[AFQMC on cohesion (with the RPA's size correction)] CsTlPbO4 (P2/m): AFQMC atomization energy per atom = 3.63 eV/atom, proportion of the cohesion energy arising from correlation effects = 63 %
[r2SCAN+U] K₃Cu₃Mn₂O₁₀ (Cm): volume per atom = 12.8 A^3/atom
[GGA-PBE] Mg2PtH (I4/mcm): magnetic moment per atom = 0.00 μB per atom
[r²SCAN] Mn3Ni8BeAl4 (P4/mmm): magnetic moment per atom = 0.91 μB per atom
[r2SCAN+U+rVV10] Tl₃CrCl₅ (Cmcm): magnetic moment per atom = 0.00 μB per atom
[GGA-PBE] ZrTiO₄ (P6₄22): magnetic moment per atom = 0.00 μB per atom
[GGA-PBE] TbPdIn (P-62m): shear elastic modulus = 25.6 GPa, Young's modulus (Y) = 70 GPa
[r²SCAN] KEu2Mg4Ge4 (Immm): magnetic moment per atom = 0.00 μB per atom
[r²SCAN] LiEu2SbO6 (R3): magnetic moment per atom = 1.20 μB per atom
[r²SCAN] Li₃Y₂AsP₂ (R-3m): volume per atom = 18.2 A^3/atom
[an optimally tuned hybrid with spin-orbit coupling] WMo2Se6 (P-62m): theoretical bandgap energy = 1.59 eV
[HSE06+D3] AgAu5I6 (C2/m): volume per atom = 31.3 A^3/atom
[the learned potential PET-MAD, at its own relaxed structure and not DFT's] LaSnAsP (P4/nmm): equilibrium volume predicted by a machine-learned interatomic potential = 27.46 A^3/atom, ML-potential energy of formation for structures optimised with the same potential = -0.836 eV/atom, ΔE_MLIP vs. competing phases (all phases MLIP-relaxed) = 105 meV/atom
[HSE] KNiCl₃ (P6₃/mmc): theoretical bandgap energy = 4.36 eV
[r²SCAN] LaNiAl₂H (Cmcm), spin polarisation off: E_form = -0.56 eV/atom
[r²SCAN] PtMoO₄ (C2/c): ρ = 7.11 g/cc, formation energy with respect to competing phases = 50 meV/atom, E_coh per atom = 5.28 eV/atom
[r2SCAN+U, with Eu²⁺ and U = 5 eV] K₂EuTa₂O₇ (I4/mmm): position of the lowest unoccupied 4f level (r2SCAN+U) = 12.7 eV, highest filled 4f level in r2SCAN+U = 1.8 eV
[r²SCAN] K₂FeO₃ (C2/c): volume per atom = 15.1 A^3/atom
[r²SCAN] Ta3WC3 (P4/nmm): theoretical bandgap energy = 0.00 eV
[HSE] RbAcS2 (P63/mmc): theoretical minimum vertical gap between the valence and conduction bands = 3.92 eV, theoretical band-gap energy (incl. SOC) = 3.73 eV, ρ = 4.74 g/cc, formation energy with respect to competing phases = -138 meV/atom
[HSE] PdBrCl (I-4): theoretical bandgap energy = 2.12 eV
[r²SCAN] Sr(O₂)₂ (I4/mcm): largest atomic magnetic moment = 0.29 Bohr magnetons, saturation magnetization = 0.00 T, energy advantage of parallel spin alignment over the best alternative arrangement = -11 meV per magnetic atom
[r2SCAN+U+rVV10] MnBr2 (P-31m): volume per atom = 25.8 A^3/atom
[r²SCAN] GdSeF (P4/nmm): largest atomic magnetic moment = 6.93 Bohr magnetons, saturation magnetization = 1.49 T, energy advantage of parallel spin alignment over the best alternative arrangement = 1 meV per magnetic atom
[r²SCAN] La2AgHg3 (P6/mmm): ρ = 10.53 g/cc, E_coh per atom = 2.55 eV/atom, N(EF) = 0.53 per eV per atom
[GW (G0W0@HSE06)] CsAuSe (Cmcm): theoretical bandgap energy = 3.52 eV
[r²SCAN] MnAu₃B (Pmmn): ρ = 15.52 g/cc, formation energy with respect to competing phases = 62 meV/atom, E_coh per atom = 4.08 eV/atom, N(EF) = 0.31 per eV per atom
[r²SCAN] Mn₃Co₃BP₂ (P-62m): largest atomic magnetic moment = 3.07 Bohr magnetons, saturation magnetization = 1.43 T, unsigned degree of spin polarisation at EF = 56 %, energy advantage of parallel spin alignment over the best alternative arrangement = 62 meV per magnetic atom
[r²SCAN] LiFe₂As₂ (P4mm): largest atomic magnetic moment = 2.76 Bohr magnetons, saturation magnetization = 0.00 T, unsigned degree of spin polarisation at EF = 0.0 %, energy advantage of parallel spin alignment over the best alternative arrangement = -142 meV per magnetic atom
[r²SCAN] Fe₅O₆(OH)₂ (Imm2): E_form = -1.46 eV/atom
[r2SCAN+U] NaFe₃O₅ (Pnnm): ρ = 4.61 g/cc, formation energy with respect to competing phases = 17 meV/atom
[PBEsol+DMFT at 600 K with U = 7.3 eV and a fixed double counting, paramagnetic] L12 TiCo3 (Pm-3m), u: 7.3, double counting: fixed, kelvin: 600: energy gap from paramagnetic DMFT = 0.0 eV, DMFT mass enhancement = 1.7, γ_DMFT per f.u. = 24.6 mJ/(mol K²), largest screened local moment along one axis from paramagnetic DMFT = 0.4 Bohr magnetons, largest DMFT instantaneous on-site magnetic moment (z component) = 1.48 Bohr magnetons